Simulation summary

Calculations on silver aluminum antimonide (Ag6AlSb) (P4/mmm) with r2SCAN yield a states at Fermi level with spin-orbit coupling of 0.27 per eV per atom.
With r2SCAN, we obtain for EuPaIr2 (Pmmn) a states at Fermi level with spin-orbit coupling of 1.06 per eV per atom.
Calculations on nickel gold silicide (Ni3AuSi6) (R-3m) with r2SCAN yield a states at Fermi level with spin-orbit coupling of 0.15 per eV per atom.
Calculations on the Ti-Co-Ir-Ga compound TiCoIrGa (F-43m) with r2SCAN yield a states at Fermi level with spin-orbit coupling of 0.31 per eV per atom.
With r2SCAN, we obtain for the Dy-Mn-Sn compound DyMn6Sn6 (P6/mmm) (remark: 4f levels left out) a states at Fermi level with spin-orbit coupling of 0.53 per eV per atom.
Calculations on tungsten iron boride (W2Fe21B6) (Fm-3m) with r2SCAN yield a states at Fermi level with spin-orbit coupling of 0.44 per eV per atom and a cohesive energy with spin-orbit coupling of 5.25 eV/atom.
With r2SCAN, we obtain for the Ni-Sn compound Ni3Sn2 (R-3m) a states at Fermi level with spin-orbit coupling of 0.57 per eV per atom.
Calculations on lanthanum tungsten nitride (La2WN3) (Immm) with r2SCAN yield a states at Fermi level with spin-orbit coupling of 0.39 per eV per atom and a cohesive energy with spin-orbit coupling of 6.24 eV/atom.
With r2SCAN, we obtain for the Y-Cu-Au compound Y2CuAu (Amm2) a states at Fermi level with spin-orbit coupling of 0.74 per eV per atom.
Calculations on YTa3C4 (Cmmm) with r2SCAN yield a states at Fermi level with spin-orbit coupling of 0.28 per eV per atom and a cohesive energy with spin-orbit coupling of 7.77 eV/atom.
Calculations on the Ni-Ir compound NiIr7 (Fm-3m) with r2SCAN yield a states at Fermi level with spin-orbit coupling of 0.78 per eV per atom and a cohesive energy with spin-orbit coupling of 6.16 eV/atom.
With r2SCAN+rVV10, we obtain for La4GeSb2 (I-42d) a states at Fermi level with spin-orbit coupling of 0.92 per eV per atom.
With r2SCAN, we obtain for the Sc-Pt-Zn compound Sc3Pt2Zn9 (Immm) a states at Fermi level with spin-orbit coupling of 0.43 per eV per atom and a cohesive energy with spin-orbit coupling of 3.05 eV/atom.
With r2SCAN, we obtain for ScCoPdSn (F-43m) a states at Fermi level with spin-orbit coupling of 0.39 per eV per atom.
With r2SCAN, we obtain for terbium gold antimonide (Tb5Au2Sb) (I4/mcm) a states at Fermi level with spin-orbit coupling of 0.80 per eV per atom.
Calculations on barium gallium antimonide (Ba5Ga2Sb) (I4/mcm) with r2SCAN yield a states at Fermi level with spin-orbit coupling of 0.44 per eV per atom.
With r2SCAN, we obtain for the La-Ir-Au-Sn compound LaIrAuSn2 (P4/nmm) a states at Fermi level with spin-orbit coupling of 0.50 per eV per atom.
With r2SCAN+rVV10, we obtain for CdTlSb (Pnma) a states at Fermi level with spin-orbit coupling of 0.016 per eV per atom.
Calculations on the Ca-Zn-Al-Sn compound Ca2Zn3Al4Sn (P-4m2) with r2SCAN yield a states at Fermi level with spin-orbit coupling of 0.20 per eV per atom.
Calculations on strontium rhodium gold germanide (Sr3Rh2Au2Ge4) (Immm) with r2SCAN yield a states at Fermi level with spin-orbit coupling of 0.36 per eV per atom.
Calculations on the Ca-Ga-Sn compound Ca5Ga2Sn5 (C2/m) with r2SCAN yield a states at Fermi level with spin-orbit coupling of 0.43 per eV per atom.
With r2SCAN+rVV10, we obtain for RbAgPuTeSe2 (P21/m) a states at Fermi level with spin-orbit coupling of 0.52 per eV per atom.
With r2SCAN, we obtain for the Co-Pt compound Co5Pt (P4/mmm) a states at Fermi level with spin-orbit coupling of 0.79 per eV per atom and a cohesive energy with spin-orbit coupling of 4.72 eV/atom.
Calculations on the Nb-W-Mo compound NbW4Mo3 (Pmmm) with r2SCAN yield a states at Fermi level with spin-orbit coupling of 0.39 per eV per atom.
Calculations on the Mg-Pd-Sn compound MgPdSn2 (P21/m) with r2SCAN yield a states at Fermi level with spin-orbit coupling of 0.31 per eV per atom.
Calculations on the Nb-Pt-Ga compound NbPtGa (P-6m2) with r2SCAN yield a states at Fermi level with spin-orbit coupling of 0.51 per eV per atom.
Calculations on silver gold silicide (AgAu3Si) (Amm2) with r2SCAN yield a states at Fermi level with spin-orbit coupling of 0.31 per eV per atom.
Calculations on potassium barium mercury arsenide (K2BaHgAs2) (Pmc21) with r2SCAN+rVV10 yield a states at Fermi level with spin-orbit coupling of 0.01 per eV per atom.
With r2SCAN, we obtain for vanadium tungsten silicide (V6WSi) (Pm-3) a states at Fermi level with spin-orbit coupling of 0.59 per eV per atom and a cohesive energy with spin-orbit coupling of 5.23 eV/atom.
Calculations on the La-Pt-Ag compound La4PtAg3 (P4/mmm) with r2SCAN yield a states at Fermi level with spin-orbit coupling of 0.84 per eV per atom.
Calculations on the Pt-Au-Ga-Sn compound PtAu2Ga2Sn2 (C2/m) with r2SCAN yield a states at Fermi level with spin-orbit coupling of 0.37 per eV per atom.
With r2SCAN, we obtain for the Ti-Al-Sn compound Ti12AlSn3 (Pmmm) a states at Fermi level with spin-orbit coupling of 0.79 per eV per atom.